Within r²SCAN, the (0 0 1) surface plane of manganese disulfide (MnS$_2$) (space group No. 205) (film 5.4 angstroms in thickness) is found to have a net spin moment of 1.00 Bohr magnetons per atom.

A (0001) film of Mg$_3$Au (about 8 Å thick, with manganese in place of the outermost magnesium) was studied in r²SCAN, where its net spin moment equals 1.08 Bohr magnetons per atom.

diiron arsenide (Fe$_2$As) (space group No. 189) was studied in PBE, where its net spin moment equals 1.03 Bohr magnetons per atom.

Within PBE, RbFe$_2$Bi$_2$(1 0 1) surface (space group No. 139) (film 10.5 angstroms in thickness) is found to have a net spin moment of 0.99 Bohr magnetons per atom.

The (1 1 1) surface plane of nickel (Ni) (film 6.1 angstroms in thickness) was studied in LDA (VWN) (remark: doubtful), where its net spin moment equals 0.65 Bohr magnetons per atom.

Ca$_2$CrReO$_6$ (space group No. 225) was studied in PW91 (remark: doubtful), where its net spin moment equals 0.10 Bohr magnetons per atom.

Experiment gives FeVO3 (phase not stated) a saturation moment per atom of 0.03 μB (4.2 K, at 11 kG, weak net moment, vibrating coil magnetometer). Within HSE03, FeVO$_3$ (space group No. 161) is found to have a net spin moment of 1.40 Bohr magnetons per atom.

Within PBEsol, Ni4SiGeO8 (space group F-43m) (remark: doubtful) is found to have a net spin moment of 0.57 Bohr magnetons per atom.

A (0001) film of Fe$_3$Ni$_2$ (t$_{film}$ ≈ 8 Å, surface ∥ parent {111}_cubic, outermost Fe → W) was studied in WC, where its net spin moment equals 0.78 Bohr magnetons per atom.

Within PW91, FeCo$_2$(0001) surface (space group No. 164) (film 12.3 angstroms in thickness) is found to have a net spin moment of 1.95 Bohr magnetons per atom.

Rb$_2$KCrF$_6$ (space group No. 225) was studied in PBEsol+U, where its net spin moment equals 0.30 Bohr magnetons per atom.

Within PBEsol, FePtNi$_2$ (space group No. 47) is found to have a net spin moment of 1.07 Bohr magnetons per atom.